First-principles data

At the r2SCAN shifted to the HSE06 gap level, Cs2Na3InO4 (#14) shows an onset of direct absorption at 1 per μm of 3.73 eV, a calculated onset above band gap of 0.06 eV, an onset of direct absorption at 10 per μm of 4.42 eV, a direct absorption at 589 nm of 0.00 per μm and an efficiency of an ideal solar cell 0.5 μm thick by direct absorption of 0.5 %.
According to r2SCAN+rVV10 shifted to the HSE06 gap, Rb3ICl2 (#164) has an onset of direct absorption at 1 per μm of 4.93 eV, a calculated onset above band gap of 0.14 eV, an onset of direct absorption at 10 per μm of 6.14 eV, a direct absorption at 589 nm of 0.00 per μm and an efficiency of an ideal solar cell 0.5 μm thick by direct absorption of 0.0 %.
At the r2SCAN+rVV10 shifted to the HSE06 gap level, C18H15AgN4O4 (#2) shows an onset of direct absorption at 1 per μm of 4.33 eV, a calculated onset above band gap of 0.07 eV, an onset of direct absorption at 10 per μm of 4.92 eV, a direct absorption at 589 nm of 0.00 per μm and an efficiency of an ideal solar cell 0.5 μm thick by direct absorption of 0.0 %.
At the r2SCAN shifted to the HSE06 gap level, PbSnV2O8 (#12) shows an onset of direct absorption at 1 per μm of 4.30 eV, a calculated onset above band gap of 0.08 eV, an onset of direct absorption at 10 per μm of 4.59 eV, a direct absorption at 589 nm of 0.00 per μm and an efficiency of an ideal solar cell 0.5 μm thick by direct absorption of 0.0 %.
At the r2SCAN shifted to the HSE06 gap with spin–orbit coupling level, Ra4PbF10 (#166) shows an onset of direct absorption at 1 per μm of 5.91 eV, a calculated onset above band gap of 0.03 eV, an onset of direct absorption at 10 per μm of 5.94 eV, a direct absorption at 589 nm of 0.00 per μm and an efficiency of an ideal solar cell 0.5 μm thick by direct absorption of 0.0 %.
At the r2SCAN+U shifted to the HSE06 gap level, LaCoF7 (#14) shows an onset of direct absorption at 1 per μm of 3.79 eV, a calculated onset above band gap of 0.06 eV, an onset of direct absorption at 10 per μm of 4.64 eV, a direct absorption at 589 nm of 0.00 per μm and an efficiency of an ideal solar cell 0.5 μm thick by direct absorption of 0.2 %.
According to r2SCAN+rVV10 shifted to the HSE06 gap, C14H14N4O4 (#2) has an onset of direct absorption at 1 per μm of 3.21 eV, a calculated onset above band gap of 0.07 eV, an onset of direct absorption at 10 per μm of 4.08 eV, a direct absorption at 589 nm of 0.00 per μm and an efficiency of an ideal solar cell 0.5 μm thick by direct absorption of 1.9 %.
According to r2SCAN shifted to the HSE06 gap, NaAu(IO3)4 (#14) has an onset of direct absorption at 1 per μm of 3.67 eV, a calculated onset above band gap of 0.08 eV, an onset of direct absorption at 10 per μm of 4.04 eV, a direct absorption at 589 nm of 0.00 per μm and an efficiency of an ideal solar cell 0.5 μm thick by direct absorption of 0.6 %.